Simulation summary

With DFT-r2SCAN, we obtain for Sc incorporated on the Hf sublattice neighboring interstitial H in monoclinic HfO2 (net spin 1 μB at charge -1 and 0 μB at charge -2) (remark: one charge is never the lowest (negative U); the pair isn't bound at some charges; the host also self-traps holes; such energies were too low in their lab check) a vertical emission energy if radiative (hole capture at charge -2) of 0.71 eV.
With DFT-r2SCAN, we obtain for Pt incorporated on the Si sublattice in β-Si3N4 (net spin 1 μB at charge -3 and 0 μB at charge -4) (remark: an unsure charge correction; such energies were too low in their lab check) a vertical emission energy if radiative (electron capture at charge -3) of 0.25 eV, a vertical photoionization energy (electron release from charge -4) of 2.36 eV, a vertical emission energy if radiative (hole capture at charge -4) of 2.63 eV and a vertical photoionization energy (hole release from charge -3) of 4.74 eV.
With DD-r²SCAN, we obtain for Zn on Si's site in α-quartz SiO2 (P3221) (net spin 1 μB at charge -1 and 0 μB at charge -2) (remark: such values missed their lab check) a vertical emission energy if radiative (electron capture at charge -1) of 3.80 eV, a vertical photoionization energy (electron release from charge -2) of 7.02 eV, a vertical emission energy if radiative (hole capture at charge -2) of 3.56 eV and a vertical photoionization energy (hole release from charge -1) of 6.78 eV.